Simulation summary

compound & space group & system & theory & result \\
\hline
RbBr2F & P63/mmc & - & DD-r2SCANH with spin-orbit coupling & smallest vertical gap relative to the band gap E_g, both from DD-r2SCANH 0.00 eV \\
KAcRh4As4 & P4/mmm & - & r2SCAN+rVV10 & cell volume per atom 20 Å^3/atom \\
chromium oxide bromide & Pmmn, #59 & compare: mixture & LDA against the same mixture & formation energy with respect to competing phases (LDA) 100 meV atom⁻¹ \\
Li-doped (10^16 cm⁻³) ZnSe alloyed with 50% ZnTe and grown at 1000 °C with an anion share of 0.5 & - & - & VASP (PBEsol with hybrid band edges) & log₁₀ of the hole density in cm⁻³ 16.51; log10 of the number of compensating elementary charges per cm³ 15.06; log10 of the solubility limit in cm⁻³ 20.95; supersaturation (μ − μ_sat) -1.19 eV \\